DFT results

At the rev-vdW-DF2 level, CHCCHCHCC* splitting into CCHCHCC* and CH* on the (110) facet of D0₂₃-ZrAl<sub>3</sub>, Al-terminated (remark: not checked against measurements) shows a reaction energy relative to isolated adsorbed species, without coadsorbate interactions of 0.16 eV.

According to PBEsol, wurtzite ZnO with cerium substituted on 2.08% of cation sites and a compensating cation-vacancy concentration of 2.08% of cation sites (zero pressure, one Zn<sub>46</sub>CeO<sub>48</sub> SQS, single-domain state) (remark: not checked against measurements) has a stress-form piezoelectric constant (e33) of 1.28 C/m², a stress-form piezoelectric constant (e31) of -0.50 C/m², a stress-form piezoelectric constant (e15) of -0.40 C/m² and an e<sub>31</sub>,f of -1.11 C/m².

At the RPBE level, the Σ = 5 (210) symmetric tilt boundary about [001] in fcc copper decorated with substitutional aluminum (1 Al/(0.14 nm² GB), tension ⊥ GB, T = 0 K, fixed lateral cell, 30-site bicrystal, min. width 3.6 Å, GB–GB distance 12 Å, ε vs. clean bicrystal length, tension > 0) shows a normal traction at 0% strain of -2.0 GPa, a normal traction at 3% strain of 2.6 GPa, a normal traction at 6% strain of 6.5 GPa, a normal traction at 9% strain of 9.6 GPa, a normal traction at 12% strain of 12.0 GPa and a normal traction at 15% strain of 13.6 GPa.

According to r²SCAN on r²SCAN+rVV10 geometries, an O atom (in C6H18N3O3Zr; bonded to H and O; donating an H bond to O) of the adsorbed product of the step O-Zr(NMe2)3* + O3 → O-Zr(NMe2)2(NMeCH2-OOOH)* (earlier: Zr(NMe2)4 binds at O-H and loses NMe2 as HNMe2) on (101) face of alpha-cristobalite SiO<sub>2</sub> carrying 4.9 hydroxyls per square nanometre as single silanols (θ = 0.61 nm⁻²) (remark: the product may have lower forms; less sure, as electrons probably drifted into a level that the hole pulls down) has a Q<sub>Bader</sub> of O (final state, incl. core-hole charge) of -0.39 e and a gain in QTAIM electron population of the adsorbate due to the core hole (exaggerates the charge transfer) of 0.12.

At the ωB97M-V/SMD//B3LYP-D4 with no outer waters level, the [Hf(C<sub>2</sub>H<sub>3</sub>NO<sub>2</sub>)(OH)<sub>4</sub>]²⁻ dianion in the aqueous phase (distorted octahedral, singlet, ligand bound by 1 O on N and 1 carbonyl O; ligand, in any protonation state: acetohydroxamate) shows an intrinsic atomic orbital (IAO) charge of the Hf atom of 1.62 e, an intrinsic atomic orbital charge on the acetohydroxamate ligand of -1.29 e, a mean IAO charge of the hydroxo ligands of -0.58 e and a most positive H atomic charge (IAO) of 0.380 e.

According to r²SCAN on HSE06 geometries, a substitutional Ge impurity at the Zr site adjacent to a substitutional Hf impurity at the Zr site in monoclinic ZrO<sub>2</sub> (charge +1, spin 1/2, about C1 symmetry, nucleus: Ge with 6 O at 1.85 to 2.15 Å, part of the defect, 2.88 Å from the atom with the most spin) (remark: the isotropic part lacks core polarization) has a ⁷³Ge isotropic HF parameter a of -0.09 MHz and a ⁷³Ge anisotropic hf coupling A<sub>aniso</sub> (A∥ = A<sub>iso</sub> + 2A_aniso) of -0.10 MHz.

According to DD-r²SCAN, a P-on-In antisite defect adjacent to a substitutional Se impurity at the P site in zinc blende InP (minimum-energy configuration at every charge state) (remark: the pair may not be bound) has a ΔV<sub>rel</sub> (q = +2, E<sub>F</sub> = E<sub>V</sub>) of 0.1 Å³, a defect relaxation volume in charge state +2 at E<sub>F</sub> = E<sub>CBM</sub> of 28.2 Å³, a linear strain dependence of the formation energy under in-plane biaxial tension on (001), defect charge +2, Fermi level pinned at the valence band edge of -1 meV/%, a dE_f/dε for uniaxial stress ∥ [110] (ε > 0 in tension, q = +2, E<sub>F</sub> = E<sub>VBM</sub>, min. over orientations) of -38 meV/% and a maximum strain derivative of the defect formation energy over orientations, uniaxial tension along [110], charge state +2, Fermi level at the VBM of 38 meV/%.

According to HSE06, an N dangling bond backed by three Ga, with the N replaced by S, near the SiO<sub>2</sub>/polar Al<sub>0.25</sub>Ga<sub>0.75</sub>N interfaces (SiO<sub>2</sub>/Al<sub>0.25</sub>Ga<sub>0.75</sub>N interface 2, nitrogen-polar (000-1) orientation of the Al<sub>0.25</sub>Ga<sub>0.75</sub>N, 1.1 Å into the Al<sub>0.25</sub>Ga<sub>0.75</sub>N) (remark: one site in one model; the defect moves or rebonds away from this site) has a total spin magnetic moment (q = +2) of 0.00 μ_B, a nearest-neighbor distance of the S atom, to O, charge state +2 of 1.596 angstrom and an intrinsic atomic orbital (IAO) partial charge of S in charge state +2 of 0.51 e.

At the r²SCAN ΔSCF on r²SCAN+rVV10 geometries level, a surface Ti atom (bonded to 5 O, and to O of the adsorbate; 1.6 Å below the adsorbate-free surface's top heavy atom; one of 2 alike) beside reacted MeSO3H (split into CH3O3S (on Ti) and H (on O)) on hydroxylated (001) surface of anatase TiO<sub>2</sub> with 4.7 terminal OH groups per nm² (θ = 0.78 nm⁻²) (remark: its lab check passed, but had no case like this; the real surface's full reconstruction is left out; other products may be lower; less sure for a transition metal in a compound) shows a Ti 2p3/2 binding energy shift relative to the substrate peak of 0.09 eV, a Ti 2p3/2 core-level shift excluding final-state screening, relative to the same line of the substrate of -0.05 eV and a Ti 2p3/2 XPS shift due to final-state effects, measured from the substrate's own peak of 0.14 eV.

According to r²SCAN + transition-state theory, interstitial F in amorphous In-Zn oxide (In:Zn = 5:1) (mean over sites) (remark: a learned potential made the glass; not checked against measurements; a lower hop is often missed; one hop doesn't show how mobile it is) has a log₁₀(k/s⁻¹) for the lowest-barrier F hop to another site, q = -1, 100 °C of -0.4, a log₁₀(k/s⁻¹) for the lowest-barrier F hop to another site, q = -1, 250 °C of 3.4 and a log₁₀(k/s⁻¹) for the lowest-barrier F hop to another site, q = -1, 400 °C of 5.5.

According to HSE06 ΔSCF on r²SCAN+rVV10 geometries, a W atom (in F4W; bonded to 4 F, and to 3 O of the surface) of the adsorbed product of the step O-H* + O-WF5* → (O)2WF4* + HF (earlier: WF6 binds at O-H and loses F as HF) on hydroxylated α-Al2O3(0001), with 15.3 bridging OH per nm² (coverage 0.73 per nm²) (remark: its lab check passed, but had no case like this; its calibration, in a metal, may not carry over; the product may have lower forms; less sure, as electrons probably drifted into a level that the hole pulls down; functionals disagree widely; less sure for a transition metal in a compound) has a W 4f7/2 core-level binding energy (CLBE, from the surface's pre-adsorption vacuum level, aligned to one measured peak) of 41.22 eV.

According to PW6B95-D3(BJ)//ωB97X-D3(BJ), the protolysis reaction Ta(CH<sub>3</sub>)<sub>3</sub>Cl<sub>2</sub>(g) + CH<sub>3</sub>C(O)OH(g) → Ta(CH<sub>3</sub>C(O)O)(CH<sub>3</sub>)<sub>3</sub>Cl(g) + HCl(g) (remark: the same calculation in ωB97M-V missed its lab check on activation energies; the saddle lies below the separated products) has a 298 K activation enthalpy for the singlet channel measured from the separated-reactant asymptote of -2.2 kJ/mol.

At the rev-vdW-DF2//r²SCAN+rVV10 level, the etch step (*Ge)(*Si)Ge(OH)2 + H2O(g) + H2O(g) → (*Si)Ge(OH)3 + *GeH + H2O(g) (H2O breaking the Ge-Ge back bond, with a second H2O as the proton's relay; once the site has reacted with 1 H2O) on hydrogen-passivated Si<sub>0.5</sub>Ge<sub>0.5</sub>(100)-2×1 surface with a single H bonded to every dimer atom (reacting Ge with initial Ge–O 1.79, 1.80 Å, Ge–Si 2.40 Å and Ge–Ge 2.44 Å, 2.44 Å bond cleaved, 1.22 nm² supercell) (remark: not checked against measurements; one random arrangement of the alloy) shows a total adsorption energy of the two co-adsorbed reactants (negative for exothermic adsorption) of -1.03 eV, an overall reaction energy (isolated reactants to isolated products) of 0.35 eV, a reaction energy from separated reactants to adsorbed products of -0.10 eV and an energy required to desorb the volatile reaction product of 0.45 eV.

According to PBEsol with a finer k-mesh on r²SCAN+rVV10 geometries, a short-circuited Mo(110)/ZrO<sub>2</sub>(001)/Mo(110) capacitor with a polar Pca2_1 film (8 cation layers thick, bcc Mo strained to match the film, single domain with abrupt interfaces, polarization relative to cubic fluorite) (remark: the same calculation in r2SCAN+rVV10 missed its lab check; includes any change in the interface's bonding) has a switching-induced shift of the electron injection barrier (P away from minus toward the electrode) of 0.00 eV.

According to r²SCAN-D4//ωB97X-D3(BJ), the gas-phase dissociative ionization e⁻ + MgCp(tBu) → MgCp⁺ + tBu + 2 e⁻ (remark: not checked against measurements) has a thermodynamic threshold energy at 0 K of 8.37 eV.

According to r²SCAN on HSE06 geometries, Mg on Hf's site next to Si on Hf's site in HfO2 (Pca21) (charge -3, spin 1/2, about C1 symmetry, nucleus: Hf with 7 O at 2.08 to 2.21 Å, 3.3 Å from the atom with the most spin) (remark: the electron may be partly the host's own; the isotropic part lacks core polarization) has an isotropic component of the ¹⁷⁷Hf hyperfine tensor of 8.15 MHz and a dipolar ¹⁷⁷Hf hyperfine coupling constant T (A∥ = a<sub>iso</sub> + 2T) of 0.61 MHz.

According to HSE06 ΔSCF on r²SCAN geometries, a substitutional F impurity at the O site adjacent to a Hf vacancy defect in hafnon (HfSiO<sub>4</sub>) (charge -1, atom: Hf with 7 O at 1.97 to 2.28 Å and 1 F at 2.43 Å, 2.4 Å from the defect) (remark: such values missed their lab check, which had only other elements; the frozen core may make Hf's shifts 10 to 20% too large) has a Hf 4f core-level shift relative to the perfect crystal of -0.32 eV.

According to optB88-vdW on rev-vdW-DF2 geometries, an ordered monolayer of the aminosilane C16H37NSi (O-H* + R-SiMe2(NMe2) → O-SiMe2R* + HNMe2, R = dodecyl) on hydroxylated wurtzite ZnO(0001), with 5.6 bridging OH per nm² (remark: this kind of calculation missed its lab check; the polar slab has an unscreened field) has a molecular surface concentration (2.22 or 2.77, whichever has the lower energy per molecule) of 2.77 molecules/nm².

According to r2SCAN, a P interstitial in zinc blende GaP (M<sub>tot</sub> = 0 μ_B at q = +1, M<sub>tot</sub> = 1 μ_B at q = 0, metastable state at q = +1) (remark: such barriers missed their lab check, and real ones can be far lower) has a classical barrier for hole capture at charge state 0 (configuration-coordinate diagram) of 0.00 eV and an activation barrier for capture of a hole at charge 0, Marcus model of 0.00 eV.

According to HSE06//r²SCAN+rVV10, the removal of one surface atom as GeF(g) on Ge(111), with one H on each top Ge atom, after replacing 0.8 H per nm² by F (1.25 nm² cell) (remark: not checked against measurements; an upper bound) has a ΔE<sub>removal</sub> at the most favorable site found, with any ligands drawn from the surface of 4.77 eV.

At the PBEsol on r²SCAN+rVV10 geometries level, an antipolar Pbca Hf<sub>0.5</sub>Zr<sub>0.5</sub>O<sub>2</sub> (100) slab in vacuum (6 cation layers) (hkl for a 10.0 × 5.2 × 5.1 Å cell, Hf/Zr planes alternating, 1 × (O → 2 Cl) per face per 27 Å²) (remark: not checked against measurements) shows an E<sub>surf</sub> (mean of both faces, relative to the crystal and free HCl and H2O at 0 K) of 1.0 J m-2, an energy with respect to the bulk monoclinic (P21/c) phase and isolated HCl and H<sub>2</sub>O molecules at 0 K of 313.9 meV per cation, an energy of the uncleaved crystal above the bulk monoclinic phase (space group P21/c) of 40.9 meV per cation and an absolute vacuum-level difference between the two surfaces of 0.00 eV.

At the HSE06 level, a Ge interstitial defect in α-CaF<sub>2</sub> (at the lowest point of the migration energy curve) (remark: depends on the cell's size; not checked against measurements) shows a lowest principal value of the force dipole tensor at defect charge q = +2, Fermi level at the top of the valence band (positive when it dilates the crystal) of 12.1 eV, an elastic dipole tensor, middle principal component, q = +2, E<sub>F</sub> at VBM, positive if the defect expands the lattice of 12.1 eV and a maximum principal elastic dipole, charge +2, E<sub>F</sub> − E<sub>VBM</sub> = 0 (positive for expansion) of 13.2 eV.

According to r²SCAN+rVV10, the band of the rock of CH3 bonded to Ru and Si (the 2nd highest in wavenumber of 3 such; one mode per cell) at the reacting site before the step Cl* + SiMe3* → SiMe3Cl (earlier: SiMe3Cl dissociates at its bond to Cl) on bare (0001)-oriented Ru (cell covering 1.0 square nanometres) (remark: not checked against measurements) has an IR intensity per cell with the field normal to the surface of 0.2 km/mol.

According to PBEsol with spin-orbit coupling, monolayer α-In<sub>2</sub>Se<sub>3</sub>-type Al<sub>2</sub>SeTe<sub>2</sub> whose planes run Se, Al, Te, Al, Te from the bottom (polar start, lower cation fourfold and upper cation sixfold coordinated, relaxed) (remark: not checked against measurements; rough, as the gap is nearly or fully closed; another form is lower than the polar one) has a VBM at Γ relative to the vacuum level above of -5.087 eV and a Γ-point CB edge position vs. top vacuum level of -5.019 eV.

At the B3LYP-D4/C-PCM with no outer waters level, aqueous-phase [Ru(C<sub>2</sub>H<sub>4</sub>NO<sub>2</sub>)<sub>3</sub>] (octahedral, doublet, ligand bound by 3 amine N and 3 carboxyl O; ligand, in any protonation state: glycinate) shows a Ru–O(carboxy) bond length, shortest of 2.008 angstrom, a longest Ru–O coordination bond length to a carboxyl donor atom of 2.052 angstrom and a distance from the Ru center to the coordinated amine nitrogen of 2.113 angstrom.

According to r²SCAN+rVV10, wurtzite GaN with Mg on 8.33% of the cation sites and Si on 8.33% of the cation sites ((0001) film at +2% biaxial strain, one quasi-random Ga40Mg4Si4N48 cell) (remark: the same calculation in HSE06 missed its lab check) has a theoretical band gap (counting any defect levels) of 2.1 eV.

At the rev-vdW-DF2 level, the reaction AlI3* → AlI2* + I* on Al-terminated θ-CuAl2(001) precovered with 15.7 Al per nm² (1.46 nm² of surface per periodic cell) (remark: this method missed its lab check on clean surfaces' barriers; the clean surface's value is doubtful) shows an E<sub>TS</sub>(covered) − E<sub>TS</sub>(clean), both relative to the gas phase of 0.24 eV.

At the r2SCAN level, a suspended 0.94 nm diameter [100]-oriented nanowire of RhSi (Pnma) (28 atoms per unit cell, composition Rh<sub>14</sub>Si<sub>14</sub>, T = 300 K, transport along the wire axis) (remark: not checked against measurements; partly reconstructed from the ideal cut; very sensitive to the Fermi level) shows a ballistic conductance G<sub>b</sub> of 2.25 G₀, a Sharvin conductance per unit area of 0.252 ×10¹⁵ S/m², a specific ballistic conductance (G/A) divided by its bulk value of 2.16 and a conductivity relative to bulk at the same constant relaxation time of 2.59.

According to RPBE, the Mn-decorated Σ7(321)/[-111] STGB in bcc-Mo (1.08 solute atoms/nm²) (remark: the same calculation in r2SCAN missed its lab check) has a solute segregation energy from its most stable site in bulk Mo to the most favourable segregation site (negative for exothermic segregation) of -0.63 eV.

At the r²SCAN+rVV10 with HSE06 band edges level, C on Ge's site in Ge4SeS3 (P-1) (an ordered alloy, on the 2i site with 2 S + 1 Se neighbours at a mean 2.47 Å) (remark: a charge may not be stable; unreliable, as a larger cell changes the relaxation energy greatly) shows an E<sub>rel</sub> (e⁻ capture at q = +1) of 0.21 eV and a mean phonon energy ħω for electron capture at q = +1 of 27 meV.

According to r2SCAN, an In atom (with a share of the trapped electrons; neighbours O at 2.08, 2.12, 2.12 and 2.36 Å; nearest metal Zn at 2.53 Å; 2.2 Å from the defect) at an O vacancy with one H 2.9 Å away (charge -1; as H on metal; the missing O was bonded to 2 In and 2 Ga; the metals nearest to the vacant site are Zn at 0.9 Å, In at 2.2 Å, In at 2.4 Å, Ga at 2.6 Å and Zn at 3.4 Å) in amorphous In-Ga-Zn-O (In:Ga:Zn = 2:3:1) (remark: not checked against measurements; a learned potential made the glass; metals trap two of the electrons, and in HSE06 such forms are almost never as stable as charge +1; without the cell's charged background, about 0.2 eV higher per unit of positive charge; with the core hole its sign may differ) has an initial-state contribution to the In 1s binding energy shift from the average over In atoms in the defect-free film of -0.08 eV and an In 1s BE shift (initial state only, same atom, defective minus pristine) of 0.06 eV.

At the r²SCAN + T-matrix level, a substitutional Sb impurity at the B site in c-BP (defect charge of +2) (remark: not checked against measurements) shows a lowest phonon scattering resonance frequency (sharp or broad) from phase-shift analysis of 3.9 THz.